compound, symmetry, system, theory, remark, substitutional energy [eV]
orthorhombic ordered Ga0.75Al0.25N, "Fmm2, orthorhombic", "indium on the aluminum site, 1 in 4", r2SCAN, -, 3.51
rhombohedral Mo3S3I, "R-3, rhombohedral", "selenium on the iodine site, 1 in 4", r²SCAN-L, doubtful: it includes the strain energy of another functional's geometry, 0.15
monoclinic Cu2Al2S3Se, "C2, monoclinic", "lead on the aluminum site, 1 in 8", HSE06, -, 3.29
NiAs-type ScTe, -, "niobium on the scandium site, 1 in 24", r2SCAN, -, 2.64
monoclinic Mg3Cd4S6Se, "Cm, monoclinic", "chlorine on the sulfur site (site 2 of 6), 1 in 12", BLYP, doubtful: it includes the strain energy of another functional's geometry, 0.65
tetragonal LaCoIn5, "P4/mmm, tetragonal", "manganese on the cobalt site, 1 in 4", r2SCAN, doubtful, -0.28
HfPdSi, Pnma, "Ta substituting for Hf, 1 in 16", r2SCAN, -, 1.16
monoclinic ordered ZnS0.2Te0.8, "Cm, monoclinic", "iodine on the tellurium site (site 2 of 2), 1 in 12", r²SCAN+rVV10, -, 1.27
triclinic Cu3Mo2O9, "P-1, triclinic", "bromine on the oxygen site (site 3 of 9), 1 in 18", HSE06, doubtful: it includes the strain energy of another functional's geometry, 3.00
Ba2GaAl, R3m, "Cd substituting for Ga, 1 in 7", r2SCAN, -, 0.74
A15 Nb3In, -, "iridium on the indium site, 1 in 8", HSE06, doubtful, -1.99
orthorhombic Ag3PS4, "Pmn2_1, orthorhombic", "silicon on the sulfur site (site 2 of 3), 1 in 16", HSE06, -, 2.62
tetragonal GaSiTe4, "I-4, tetragonal", "bromine on the tellurium site, 1 in 20", HSE06, doubtful: it includes the strain energy of another functional's geometry, -1.18
Al3PAsSb, C2221, "Mg substituting for Al (next to 2 P and 2 Sb), 1 in 12", HSE06, doubtful: it includes the strain energy of another functional's geometry, 1.08
triclinic Zr2Ti2Se5Te3, "P1, triclinic", "arsenic on the tellurium site (site 2 of 3), 1 in 9", PET-OMAD-S (machine-learned potential), doubtful: it includes the strain energy of another functional's geometry, 0.91
trigonal HfMn8Al3, "P3m1, trigonal", "indium on the aluminum site (next to 3 Al, 1 Hf and 12 Mn), 1 in 9", PBEsol, -, 1.29
wurtzite-stannite Cu2HgSiSe4, -, "tin on the silicon site, 1 in 4", PET-OMat-S (machine-learned potential), -, 0.23
Heusler Co2MnGa, "Fm-3m, cubic", "indium on the manganese site, 1 in 8", MACE-MPA-0 (machine-learned potential), -, 1.25
monoclinic Ba2Mg6In, "C2/m, monoclinic", "lanthanum on the barium site, 1 in 8", r2SCAN, -, 0.00
ikunolite (Bi4S3), R-3m, "Te substituting for S (6-fold site), 1 in 12", vdW-DF-cx, doubtful: it includes the strain energy of another functional's geometry, 0.91
rhombohedral Sb, -, "substitutional zirconium atom, 1 in 54", rev-vdW-DF2, doubtful: it includes the strain energy of another functional's geometry, 0.55
orthorhombic HfCoSi, "Pnma, orthorhombic", "palladium on the cobalt site, 1 in 8", PBEsol, -, 0.00
hexagonal La6CoZn2, "P-62m, hexagonal", "copper on the zinc site, 1 in 6", HSE06, -, 0.42
cubic Zr4Co7Ge6, "Im-3m, cubic", "iron on the germanium site, 1 in 12", r2SCAN, -, 1.66
tetragonal Ta2CrB2, "P4/mbm, tetragonal", "titanium on the chromium site, 1 in 6", HSE06, -, -0.42
2H-TaS2, "P6_3/mmc, hexagonal", "oxygen on the sulfur site, 1 in 16", r²SCAN+D3(BJ), -, -1.68
orthorhombic La2ScRh4Si3, "C222, orthorhombic", "silver on the rhodium site (site 2 of 3), 1 in 12", r2SCAN, -, 2.29
orthorhombic Ag2SnTe3, "Fdd2, orthorhombic", "bismuth on the tellurium site (site 1 of 3), 1 in 12", optB88-vdW, doubtful: it includes the strain energy of another functional's geometry, 0.53
trigonal ZrTiSn2Se8, "P3m1, trigonal", "bismuth on the tin site (site 2 of 2), 1 in 6", PET-OMat-S+D3(BJ) (machine-learned potential), -, 0.96
tetragonal AgGaS2, -, "tungsten on the gallium site, 1 in 10", MACE-MPA-0 (machine-learned potential), -, 2.41
Sn7Si9, Cm, "B substituting for Si (site 3 of 9), 1 in 27", LDA, doubtful: it includes the strain energy of another functional's geometry, 0.71
MgCu2SiS4, Pmn21, "Ga substituting for Si, 1 in 4", PBEsol, -, 0.49